Task: estimate the r2SCAN with HSE06 band edges result for LaIr2 on Ge(001) (remark: this method failed its lab check).
Answer: n-type Schottky barrier height 0.36 eV and p-type Schottky barrier height 0.30 eV

Q: What does r2SCAN+rVV10 with HSE06 band edges give for Fm3̄m TbAs(100) on P2₁3 RuSi(100) (remark: this method failed a lab check: a barrier's change between two metals on one substrate; 4f levels left out)?
A: The n-type Schottky barrier height is 0.43 eV and the p-type Schottky barrier height is 0.26 eV.